Q: What does PBEsol give for Ba4CuPt2Sb4Zn (Imm2) (remark: doubtful: the cell and its end members may not have kept one structure)?
A: The energy of mixing from Ba2PtCuSb2 and Ba2PtZnSb2 in the P-6m2 structure is -25.51 meV/atom.